PBEsol predicts that Sn₂AlTaO₆ [R3̄] has a ΔH_f of -2.2 eV per atom.
LDA predicts that AgSb3S6 [C2/m] has a bulk modulus K of 54 GPa.
r2SCAN predicts that CdHg4SeTe4 [R3m] has a ΔH_f of -0.3 eV per atom.
r2SCAN gives Hf₂Mn [I4/mmm] a mass per unit volume of 12.80 g/cc, a nearest-neighbor distance averaged over all atoms of 2.720 angstrom, a cell parameter a of 3.203 angstrom, a c of 10.42 angstrom and a mean distance between the hafnium site and the 14 closest atoms of 3.073 angstrom.
PET-MAD-S 1.6 (machine-learned potential) gives AgCu₂SbTe₄ [I4̄2m] a lowest Γ-point phonon frequency excluding acoustic modes (imaginary reported as negative) of 28.38 1/cm, a lattice thermal conductivity (κ_xx + κ_yy + κ_zz)/3 at 300 K of 1.509 W/(m·K), a κ_L perpendicular to c at 300 K of 1.755 W/(m·K), a κ_ph ∥ c at 300 K of 1.018 W/(m·K) and an isotropic average of the lattice thermal conductivity tensor at 300 K in the absence of isotopic disorder of 1.515 W/(m·K).
PBEsol gives TaMoSi2P2 [P4mm] an atomic volume of 14 Å3/atom.
r²SCAN+D3(BJ)-ATM gives CdHfO3 [R-3] a calculated electronic band gap of 3.6 eV.
PBEsol predicts that Ba₅MgS₆ [C2/m] has a bulk modulus K of 47 GPa.
r2SCAN predicts that tetragonal PbTiO₃ [P4mm] (-1% biaxial strain in the (110) plane) has a strain perpendicular to the (110) plane of 0.482 %.
vdW-DF-C09 gives MgYAu₂Zn₂ [P3̄m1] a ΔH_f of -0.6 eV per atom.
HSE06 gives Sr2PdAl3 [P-6m2] a θ_D from elastic constants of 245.1 K.
HSE06 predicts that Sr₂Li₂HfSe₅ [C2/m] (-1.5% biaxial strain in the (001) plane) has a cell parameter a of 13.55 angstrom, a b lattice parameter of 3.993 angstrom, a c of 10.24 angstrom, a mass per unit volume of 5.260 g/cc, a nearest-neighbor distance averaged over all atoms of 2.650 angstrom and a shortest Sr–neighbor distance in the first coordination shell of 3.058 angstrom.
PBEsol gives CaCdHf₂O₆ [Imm2] a static dielectric constant ε_0 of 36.
r2SCAN predicts that Sr3La2O5Te [P4/mmm] has an electron effective mass m* of 0.38 m_0.
PET-OMAD-S (machine-learned potential) predicts that ordered Mg₀.₆Hg₀.₄O [I4/mmm] (remark: doubtful: the cell is unstable against strain in DFT) has an elastic modulus C11 of 235.0 GPa, an elastic modulus C12 of 89.17 GPa, an elastic modulus C13 of 62.49 GPa, an elastic modulus C33 of 122.7 GPa and an elastic modulus C44 of -100.2 GPa.
r2SCAN predicts that SrGa₂Se₄ [I422] has an electron effective mass m* of 0.34 m_0.
r²SCAN+rVV10 gives L12 FePd3 [Pm-3m] (at 7.5 GPa) a D(E) averaged from about 0.2 eV below to about 0.2 eV above E_F of 0.594 states/eV per atom, a mean carrier speed at the Fermi energy of 3.996 10⁵ m/s, a spin polarisation in the vicinity of the Fermi level of -46.85 % and a highest spin moment of any atom of 3.468 μ_B. Experimentally, FePd3 (Cu3Au type, Pm-3m) at ambient pressure has an ordered moment of 2.7 μB (for Fe).
HSE06 gives body-centered cubic Na (-2.25% biaxial strain in the (111) plane, other dimensions held) a D(E) averaged from about 0.2 eV below to about 0.2 eV above E_F of 0.397 states/eV per atom, a mean carrier speed at the Fermi energy of 12.31 10⁵ m/s, a strain energy of 2.469 meV atom⁻¹ and an average in-plane stress (tensile positive) of -0.497 GPa.
PBEsol gives W2AlC [P63/mmc] (remark: without LO-TO splitting) a top zone-centre optical mode of 703 1/cm.
PBEsol gives SrNiAu2 [R3m] a ΔH_f of -0.3 eV per atom.
LDA gives CaBi₂SO₃ [Cm] (remark: doubtful) a directionally averaged hole effective mass (harmonic mean) of 1.039 m_0.
DSH gives K2Ba2BiSb [P-4m2] a calculated electronic band gap of 1.9 eV.
PBEsol gives ZrRuFeSn [F-43m] (+2.4% uniaxial strain along [110]) (remark: without LO-TO splitting) a top zone-centre optical mode of 225 1/cm.
AM05 gives MgCa2Pt2 [Immm] a ΔH_f of -0.8 eV per atom.